Within r2SCAN, MgRh5 (space group R32) (at 3 GPa) is found to have a density of states within about 0.2 eV of the Fermi level of 1.352 states/eV per atom.
Hg<sub>5</sub>S<sub>2</sub>SeTe<sub>2</sub> (space group C2/m) (with the lattice vectors of Sn<sub>5</sub>S<sub>2</sub>SeTe<sub>2</sub>) was studied in HSE06, where its density of states within about 0.2 eV of the Fermi level equals 0.164 states/eV per atom.
HfPt3 (space group Pm-3m) (on the lattice of VPt3) was studied in optB88-vdW, where its density of states within about 0.2 eV of the Fermi level equals 0.090 states/eV per atom.
CuPt<sub>4</sub> (space group I4/m) (-1.6% equibiaxial strain in (001)) was studied in HSE06, where its density of states within about 0.2 eV of the Fermi level equals 0.763 states/eV per atom, its energy relative to the unstrained cell equals 3.564 meV/atom and its mean in-plane stress, positive in tension equals -1.596 GPa.
Cu<sub>2</sub>IrHg (space group P4/mmm) (with the lattice vectors of Cu<sub>2</sub>IrZn) was studied in PBEsol, where its density of states within about 0.2 eV of the Fermi level equals 0.486 states/eV per atom and its mean Fermi velocity equals 5.155 10⁵ m/s.
CoRh<sub>2</sub>In (space group Fm-3m) was studied in PBEsol, where its density of states within about 0.2 eV of the Fermi level equals 1.372 states/eV per atom, its mean Fermi velocity equals 1.409 10⁵ m/s, its spin polarisation near the Fermi level equals -87.02 %, its shear modulus (Hill average) equals 49.03 GPa, its Young's modulus (Hill average) equals 136.1 GPa and its elastic constant C11 equals 229.1 GPa.
bcc Ta (+6.75% shear, axes [110] and [001]) was studied in HSE06, where its density of states within about 0.2 eV of the Fermi level equals 1.123 states/eV per atom and its mean Fermi velocity equals 6.744 10⁵ m/s.
Within rVV10+SOC, VHfS3Se (space group P3m1) is found to have a density of states within about 0.2 eV of the Fermi level of 0.307 states/eV per atom, a largest spin moment on one atom of 1.164 μB and a largest orbital moment on one atom, in size of 0.014 μB.
Within revTPSS, Ti2ZrAl6 (space group P6/mmm) is found to have a density of states within about 0.2 eV of the Fermi level of 0.747 states/eV per atom.
SrMgPtGe<sub>2</sub> (space group I-4m2) was studied in HSE12, where its density of states within about 0.2 eV of the Fermi level equals 0.235 states/eV per atom, its shear modulus (Hill average) equals 50.22 GPa, its Young's modulus (Hill average) equals 124.7 GPa, its elastic constant C11 equals 137.7 GPa, its elastic constant C12 equals 39.44 GPa and its elastic constant C13 equals 52.87 GPa.
Ti4Co3Cu (space group Pmmm) was studied in r²SCAN+rVV10 (remark: doubtful), where its density of states within about 0.2 eV of the Fermi level equals 0.603 states/eV per atom, its spin polarisation near the Fermi level equals 44.95 % and its largest spin moment on one atom equals 1.445 μB.
Within HSE06, Hf2Mo (space group P4/mmm) (on the lattice of Ta2Mo) is found to have a density of states within about 0.2 eV of the Fermi level of 1.088 states/eV per atom.
SrZn<sub>2</sub>MgGa (space group I4mm) was studied in r2SCAN, where its density of states within about 0.2 eV of the Fermi level equals 0.443 states/eV per atom, its Drude plasma energy (mean over directions) equals 5.430 eV, its Drude plasma energy (in the basal plane) equals 5.383 eV, its Drude plasma energy (along c) equals 5.524 eV, its resistivity times mean free path, ρλ (mean over directions) equals 13.23 10⁻¹⁶ Ω m² and its resistivity times mean free path, ρλ (in the basal plane) equals 12.83 10⁻¹⁶ Ω m².
Sc<sub>2</sub>SnP (space group Cmcm) was studied in HSE06, where its density of states within about 0.2 eV of the Fermi level equals 0.289 states/eV per atom, its shear modulus (Hill average) equals 50.46 GPa, its Young's modulus (Hill average) equals 126.7 GPa, its Poisson's ratio (Hill average) equals 0.255, its longitudinal speed of sound in a polycrystal equals 5.734 km/s and its transverse speed of sound in a polycrystal equals 3.288 km/s.
Within PBEsol, InCuSe2 (space group R-3m) (on the lattice of YCuSe2) is found to have a density of states within about 0.2 eV of the Fermi level of 0.149 states/eV per atom and a mean Fermi velocity of 2.647 10⁵ m/s.
ordered Sn<sub>0.5</sub>Ge<sub>0.2</sub>Si<sub>0.3</sub> (space group Imm2) was studied in SG4, where its density of states within about 0.2 eV of the Fermi level equals 0.123 states/eV per atom.